hexagonal TiAl₂ (101̄0) surface [P6₃/mmc], 13.2 Å film by EAM (force field) → surface energy 1.05 J/m2
orthorhombic Ta₂Pd (100) surface [Fmmm], 12.7 Å film by DFT-r2SCAN → surface energy 2.71 J/m2
monoclinic molybdenum diarsenide (MoAs₂) [C2/m], (010) surface plane, 6.6 Å film by GAM (remark: doubtful: it includes the strain energy of another functional's geometry) → surface energy 1.14 J/m2
monoclinic Pt₂Ni₃Al₅ (110) surface [P2/m], 10.9 Å film by PET-OMAD-S (machine-learned potential) → surface energy 1.87 J/m2
trigonal MoCo₃Si₅ (112̄0) surface [P3m1], 3.8 Å film by MACE-MPA-0 (machine-learned potential) → surface energy 1.76 J/m2
orthorhombic NiTi (010) surface [Pnma], 8.1 Å film by DFT-r2SCAN → surface energy 2.40 J/m2
tetragonal Zr₂Ge (101) surface [I4/mcm], 4.2 Å film by PET-MAD-S 1.6 (machine-learned potential) → surface energy 1.80 J/m2
tetragonal FeNiCu₂ (110) surface [P4mm], 7.1 Å film by DFT-r2SCAN → surface energy 2.03 J/m2
NaMg2InSe4 [I-42m], (100) surface, 15.6 Å film by r2SCAN+D3(BJ) → surface energy 0.75 J/m2
orthorhombic TlO₄Br (001) surface [Pnma], 3.8 Å film by PET-MAD-S 1.6 (machine-learned potential) → surface energy 0.16 J/m2
tetragonal BaVNiP₂ (100) surface [I4̄m2], 3.9 Å film by DFT-r2SCAN → surface energy 1.11 J/m2
Yb3Co [Pnma], (100) surface, 7.1 Å film by DFT-r2SCAN (remark: doubtful) → surface energy 0.81 J/m2
tetragonal zircon BiVO4 [I41/amd], (100) surface, 11.0 Å film by DFT (LDA) (remark: doubtful: it includes the strain energy of another functional's geometry) → surface energy 0.55 J/m2
trigonal Ni₃Au₂CuSn₆ (101̄0) surface [P3̄1m], 18.3 Å film by DFT-r2SCAN → surface energy 1.06 J/m2
Pt2Te [P63/mmc], (0001) surface, 13.0 Å film by mBEEF (remark: doubtful: it includes the strain energy of another functional's geometry) → surface energy 1.90 J/m2
α-AgVO3 [C2/c], (001) surface, 10.6 Å film by DFT-PBEsol → surface energy 0.41 J/m2
orthorhombic VW₅Mo₆ (001) surface [Immm], 19.9 Å film by PET-OMAD-S (machine-learned potential) → surface energy 3.23 J/m2
tetragonal FeCoPt₄Ni₂ (100) surface [I4/mmm], 3.8 Å film by DFT-r2SCAN (remark: doubtful: it includes the strain energy of another functional's geometry) → surface energy 2.28 J/m2
orthorhombic Ba₂SrGe₆ (100) surface [Immm], 4.7 Å film by DFT-r2SCAN → surface energy 0.65 J/m2
rhombohedral Ba₂PtSi (112̄0) surface [R3m], 6.5 Å film by SevenNet-0 (machine-learned potential) → surface energy 0.31 J/m2
orthorhombic Mn₂CoAl₂B₂ (100) surface [Cmmm], 4.3 Å film by PET-OMat-S (machine-learned potential) → surface energy 2.94 J/m2
tetragonal VSn (110) surface [I4/mmm], 9.0 Å film by PET-OMat-S (machine-learned potential) → surface energy 1.16 J/m2
Pb2Sn2SeTe3 [C2/m], (100) surface, 7.3 Å film by DFT-r2SCAN → surface energy 0.55 J/m2
tetragonal Nb₈Mo (110) surface [I4/mmm], 13.8 Å film by DFT-r2SCAN → surface energy 2.26 J/m2
monoclinic Ba₃Zn₄Ge₂ (110) surface [C2/m], 16.5 Å film by PET-MAD-S 1.6 (machine-learned potential) → surface energy 0.78 J/m2
orthorhombic BaHg₂ (110) surface [Imma], 10.8 Å film by WC → surface energy 1.10 J/m2
tetragonal Mg₂CdZn₂Se₅ (100) surface [I4̄m2], 6.2 Å film by DFT-PBEsol → surface energy 0.46 J/m2
rhombohedral NbMo₆ (0001) surface [R3̄m], 12.7 Å film by DFT-PBEsol → surface energy 3.57 J/m2
rhombohedral BaAuZnIn (112̄0) surface [R3m], 11.4 Å film by DFT-PBEsol → surface energy 0.68 J/m2
orthorhombic CrIr₂ (001) surface [Cmcm], 8.5 Å film by HSE12 (remark: doubtful: it includes the strain energy of another functional's geometry) → surface energy 2.94 J/m2
GaB2P2Sb [P3m1], (11-20) surface, 9.0 Å film by PET-MAD-S 1.6 (machine-learned potential) → surface energy 0.90 J/m2
rhombohedral Co₆Pd (112̄0) surface [R3̄m], 5.0 Å film by DFT-PBEsol → surface energy 2.50 J/m2